According to HSE06 on r2SCAN geometries, an In atom (neighbours O at 2.06, 2.07, 2.21 and 2.45 Å; H at 1.90 Å; nearest metal Zn at 2.80 Å; 1.9 Å from the defect) at an O vacancy holding one H (charge 0; as H on metal; the missing O was bonded to 1 In and 2 Zn; nearest metals Zn at 1.9 Å, In at 2.4 Å, Zn at 2.9 Å, Ga at 3.1 Å and Ga at 3.4 Å) in amorphous InGaZnO4 of low density (5.24 g/cm³) (remark: a learned potential made the glass; the structure isn't a minimum in HSE06; this form is never the stable one in HSE06) has a s-projected atomic spin population (PAW sphere) of 0.012 electrons, an atomic p spin population (PAW sphere) of 0.012 electrons and a l = 2 spin population in the atom's PAW augmentation sphere of 0.003 electrons.

According to r2SCAN meta-GGA, a Ga atom (neighbours O at 1.86, 1.86, 1.93, 1.95 and 1.98 Å; nearest metal In at 2.99 Å; 2.12 Å from the defect) at an O vacancy (charge +1; the missing O was bonded to 1 In and 3 Ga; nearest metals Ga at 1.8 Å, Ga at 2.1 Å, Ga at 2.5 Å, In at 2.5 Å and Ga at 3.2 Å) in amorphous In-Ga-Zn oxide (In:Ga:Zn = 1:4:1) (remark: a learned potential made the glass; this form is never the stable one in HSE06) has a s-projected atomic spin population (PAW sphere) of 0.000 electrons, an atomic p spin population (PAW sphere) of 0.002 electrons and a l = 2 spin population in the atom's PAW augmentation sphere of 0.003 electrons.

According to r2SCAN meta-GGA, an H atom (neighbours Ga at 1.68 Å (which has 4 O), Zn at 1.82 Å (4 O); nearest O at 2.50 and 2.60 Å) at an O vacancy holding one H (charge 0; as H on metal; the missing O was bonded to 2 Ga and 1 Zn; nearest metals Ga at 1.9 Å, Ga at 2.0 Å, Zn at 2.3 Å, Ga at 3.2 Å and Ga at 3.3 Å) in amorphous Ga-Zn-O with Ga:Zn = 5:1 (remark: a learned potential made the glass; it may ionize in a larger cell; this form is never the stable one in HSE06) has a s-projected atomic spin population (PAW sphere) of 0.019 electrons.

At the r2SCAN meta-GGA level, a Ga atom (neighbours O at 1.83, 1.83, 1.91, 2.06 and 2.12 Å; nearest metal Ga at 3.11 Å; 5.07 Å from the defect) at an O vacancy holding one H (charge 0; as H on metal; the missing O was bonded to 3 Ga; nearest metals Ga at 1.6 Å, Ga at 2.0 Å, Ga at 2.1 Å, Ga at 3.3 Å and Ga at 3.4 Å) in am-Ga$_{2}$O$_{3}$ (remark: a learned potential made the glass; this form is never the stable one in HSE06) shows a s-projected atomic spin population (PAW sphere) of 0.004 electrons, an atomic p spin population (PAW sphere) of 0.003 electrons and a l = 2 spin population in the atom's PAW augmentation sphere of 0.001 electrons.

According to r2SCAN meta-GGA, a Zn atom (neighbours O at 1.95, 1.98 and 2.04 Å; H at 1.69 Å; nearest metal Zn at 2.74 Å; 1.69 Å from the defect) at interstitial H (charge 0; as H on metal; nearest metals Zn at 1.7 Å, Zn at 1.7 Å, Ga at 2.9 Å, Zn at 3.0 Å and Zn at 3.1 Å) in amorphous Ga-Zn oxide (Ga:Zn = 1:5) (remark: a learned potential made the glass; the structure isn't a minimum in HSE06; this form is never the stable one in HSE06) has a s-projected atomic spin population (PAW sphere) of 0.002 electrons, an atomic p spin population (PAW sphere) of 0.020 electrons and a l = 2 spin population in the atom's PAW augmentation sphere of 0.028 electrons.

At the r2SCAN meta-GGA level, a Ga atom (neighbours O at 1.83, 1.86 and 1.86 Å; nearest metal Ga at 3.11 Å; 1.57 Å from the defect) with the most spin in its sphere at an O vacancy (charge +1; the missing O was bonded to 2 Ga and 1 Zn; nearest metals Ga at 1.6 Å, Zn at 1.9 Å, Ga at 2.5 Å, Ga at 3.0 Å and In at 3.5 Å) in amorphous 1:3:2 indium-gallium-zinc oxide (remark: a learned potential made the glass; it may ionize in a larger cell; this form is never the stable one in HSE06) shows a s-projected atomic spin population (PAW sphere) of 0.133 electrons, an atomic p spin population (PAW sphere) of 0.110 electrons and a l = 2 spin population in the atom's PAW augmentation sphere of 0.001 electrons.

According to LAK on r2SCAN geometries, a Ga atom (neighbours O at 1.77, 1.87, 1.90 and 1.97 Å; nearest metal Ga at 2.65 Å; 4.18 Å from the defect) at an O vacancy (charge +1; the missing O was bonded to 2 In and 2 Ga; nearest metals Ga at 1.8 Å, In at 2.1 Å, In at 2.2 Å, Ga at 2.5 Å and Ga at 3.8 Å) in amorphous In-Ga-O with In:Ga = 1:2 (remark: a learned potential made the glass; this form is never the stable one in HSE06) has a s-projected atomic spin population (PAW sphere) of 0.003 electrons, an atomic p spin population (PAW sphere) of 0.003 electrons and a l = 2 spin population in the atom's PAW augmentation sphere of 0.001 electrons.

According to HSE06 on r2SCAN geometries, a Ga atom (neighbours O at 1.83, 1.87, 1.90 and 2.07 Å; nearest metal Zn at 2.88 Å; 1.73 Å from the defect) at an O vacancy (charge +1; the missing O was bonded to 1 In, 1 Ga and 1 Zn; nearest metals Ga at 1.7 Å, Zn at 1.9 Å, In at 2.1 Å, Zn at 3.3 Å and In at 3.4 Å) in amorphous 2:1:2 indium-gallium-zinc oxide (remark: a learned potential made the glass; this form is never the stable one in HSE06) has a s-projected atomic spin population (PAW sphere) of 0.033 electrons, an atomic p spin population (PAW sphere) of 0.042 electrons and a l = 2 spin population in the atom's PAW augmentation sphere of 0.011 electrons.